DFT results

When a surface O atom (bonded to H and Si, and to Ga of the adsorbate; donating an H bond to O; 0.1 Å below the adsorbate-free surface's top heavy atom) beside the adsorbed product of the step O-GaCl2* + H → O-GaCl* + HCl (earlier: GaCl3 monomer binds at O-H and loses Cl as HCl) on α-cristobalite SiO2(101) surface with 4.9 single silanol groups per nm² (adsorbate coverage of 0.61 per nm²) is calculated with r²SCAN ΔSCF on r²SCAN+rVV10 geometries (remark: its lab check passed, but had no case like this; the product may have lower forms), the O 1s binding energy (referenced to the vacuum level of the adsorbate-free surface, calibrated to one measured line) is 539.44 eV, the binding energy offset of the oxygen 1s photoemission peak from the substrate's own peak is 1.46 eV, the initial-state component of the O 1s binding energy shift with respect to the substrate line is 1.43 eV and the O 1s XPS shift due to final-state effects, measured from the substrate's own peak is 0.03 eV.

We ran PBEsol ΔSCF on r²SCAN+rVV10 geometries on a surface O atom (bonded to 3 Hf; 3.2 Å below the adsorbate-free surface's top heavy atom; one of 2 alike) beside intact adsorbed Hf(NEtMe)4 on fluorinated monoclinic HfO2(-111), with 18.3 F per nm² (coverage 0.76 per nm²) (remark: its lab check passed, but had no case like this; the surface is metastable, as it has a lower form; a bond of the surface opens) and found that its O 1s binding energy (referenced to the vacuum level of the adsorbate-free surface, calibrated to one measured line) is 537.63 eV and its binding energy offset of the oxygen 1s photoemission peak from the substrate's own peak is -0.20 eV.

We ran HSE06 ΔSCF on r²SCAN+rVV10 geometries on an O atom (in C9H21O3Ti; bonded to C and Ti; accepting an H bond from O; one of 3 alike) of the adsorbed product of the step O-H* + Ti(OiPr)4 → O-Ti(OiPr)3* + iPrOH on hydroxylated wurtzite ZnO(10-10) slab with surface densities of 3.0 terminal OH, 3.0 bridging OH and 3.0 H2O per nm² (adsorbate coverage of 0.75 per nm²) (remark: its lab check passed, but had no case like this; the product may have lower forms) and found that its O 1s binding energy (referenced to the vacuum level of the adsorbate-free surface, calibrated to one measured line) is 535.88 eV and its binding energy offset of the oxygen 1s photoemission peak from the substrate's own peak is 0.93 eV.